We ran DFT-r2SCAN on Mg3PbS4 in Pm-3m and found that its formation energy is -1.26 eV per atom.

We ran DFT-r2SCAN on LaInGe in P63/mmc and found that its formation energy is -0.66 eV per atom.

When ScAgS2 in P3m1 is calculated with DFT-PBEsol, the formation energy is -1.26 eV per atom.

We ran PW91 on HfTiN₂ in P4/nmm (remark: doubtful: it includes the strain energy of another functional's geometry) and found that its formation energy is -1.76 eV per atom.

We ran DFT (LDA) on Pb₂SnSe₂Te in I4/mmm and found that its formation energy is -0.41 eV per atom.

When WGeTi in I4mm is calculated with PBE+rVV10L, the formation energy is -0.22 eV per atom.

We ran PET-OMat-S (machine-learned potential) on Ta2NbCN2 in P3m1 and found that its formation energy is -0.92 eV per atom.

We ran DFT (LDA) on TaVN2 in P-6m2 and found that its formation energy is -1.54 eV per atom.